crystal & space group & functional & net magnetic moment [μB/atom] \\
\hline
Cu$_3$Mn$_3$PSb$_2$ & P3m1 & DFT (PBEsol) & 1.42 \\
Fe$_6$PtPd & P4/mmm & DFT (PBEsol) & 2.07 \\